Calculated properties

Formula, Space group, Functional, Mean distance from O to its 5 nearest neighbours [Å], Mean distance from S to its 5 nearest neighbours [Å]
Li8Ge2SO7, No. 6, PBE, 1.988, 2.298